Calculations on SiBr₃Cl* on Si-terminated C54-TiSi₂(111) with detailed balance with unit sticking on r²SCAN+rVV10//rev-vdW-DF2 (remark: the same calculation in rev-vdW-DF2 missed its lab check on binding energies) yield a log10 k_des (s⁻¹) at 200 °C of 12.5, a log10 k_des (s⁻¹) at 300 °C of 13.2 and a log10 k_des (s⁻¹) at 400 °C of 13.7.